Computed values

We ran DFT-PBEsol on WV (Cmmm) and found that its density of states N(E) averaged over approximately E$_{F}$ ± 0.2 eV is 0.898 states/eV per atom, its mean Fermi velocity ⟨v$_{F}$⟩ is 5.015 10⁵ m/s, its Hill-averaged shear modulus G$_{H}$ is 90.21 GPa, its Hill-averaged Young's modulus is 242.8 GPa, its VRH Poisson's ratio is 0.345 and its longitudinal wave velocity of the polycrystalline aggregate is 5.306 km s⁻¹. We ran PET-OMat-S (machine-learned potential) on NiCo$_{6}$Fe$_{2}$La$_{3}$ (R$\bar{3}$m) and found that its elastic modulus C$_{44}$ is 25.83 GPa, its VRH Poisson's ratio is 0.388, its longitudinal wave velocity of the polycrystalline aggregate is 3.688 km s⁻¹, its polycrystalline shear wave velocity is 1.581 km s⁻¹ and its Debye temperature derived from elastic moduli is 212.9 K. When BaLaFe4O7 (I-4) is calculated with DFT-PBEsol, the maximum atom-resolved spin moment is 3.596 μB. When Sc2Ge2O7 (C2/c) is calculated with DFT (LDA) (remark: doubtful: it includes the strain energy of another functional's geometry), the formation energy is -2.9 eV per atom. We ran r2SCAN+rVV10 on InNi$_{2}$U (Fm$\bar{3}$m) ((001) in-plane biaxial strain of +2.4%) and found that its calculated E$_{g}$ is 0.0 eV. Measurements on unstrained InNi2U (MnCu2Al type, Fm-3m) find a band gap of 0 eV (a metal, no gap). When Cu$_{3}$Y$_{3}$SeS$_{5}$ (P31m) is calculated with PET-OMat-S (machine-learned potential), the Hill-averaged shear modulus G$_{H}$ is 34.43 GPa, the Hill-averaged Young's modulus is 89.27 GPa, the elastic modulus C$_{11}$ is 129.5 GPa, the elastic modulus C$_{12}$ is 43.84 GPa, the elastic modulus C$_{13}$ is 45.51 GPa and the elastic modulus C$_{33}$ is 129.4 GPa. When ordered In$_{0.875}$Ga$_{0.125}$Se$_{0.5}$S$_{0.5}$ (P3m1) (ε_[0001] = +0.75%, uniaxial) is calculated with r2SCAN+D4, the calculated E$_{g}$ is 1.1 eV. When CaBa$_{2}$As$_{2}$ (Cmc2$_{1}$) is calculated with DFT-PBEsol, the m$_{e}$* is 0.37 m_0. We ran rVV10 on C$_{3}$H$_{9}$ISn (P2$_{1}$/m) (under 3 GPa pressure) (remark: without LO-TO splitting) and found that its top zone-centre optical mode is 3126 cm^-1. When AlZn$_{2}$Hf$_{5}$ (I4/mmm) is calculated with DFT (r2SCAN), the elastic modulus C$_{33}$ is 134.3 GPa, the elastic modulus C$_{44}$ is 84.94 GPa, the VRH Poisson's ratio is 0.305, the longitudinal wave velocity of the polycrystalline aggregate is 3.969 km s⁻¹, the polycrystalline shear wave velocity is 2.102 km s⁻¹ and the Debye temperature derived from elastic moduli is 262.2 K. When Al$_{5}$GaP$_{4}$As$_{2}$ (Cm) is calculated with DFT (r2SCAN) (remark: doubtful), the m$_{e}$* is 0.42 m_0. When Cu2Co2TeO6 (C2/m) is calculated with DFT-PBEsol, the V/N is 11 A^3/atom. We ran WC on In3GaTe2S2 (F222) (at 6 GPa) (remark: doubtful: the k-mesh, or the interpolation on it, may be too coarse) and found that its V/N is 23 A^3/atom. When corundum-type V$_{2}$O$_{3}$ (R$\bar{3}$c) (+3% [11$\bar{2}$0] uniaxial strain, lateral dimensions fixed) is calculated with PBEsol+DMFT, the calculated E$_{g}$ is 0.0 eV. In the lab, unstrained V2O3 (phase not stated) shows a band gap of 0.6 eV (approximate, insulating phase below about 150 K). When MgCrMn2B4 (Pmmm) is calculated with rev-vdW-DF2, the density of states N(E) averaged over approximately E$_{F}$ ± 0.2 eV is 0.448 states/eV per atom. We ran TM on CsIBr$_{6}$ (C2/m) (remark: doubtful) and found that its m$_{e}$* is 0.33 m_0.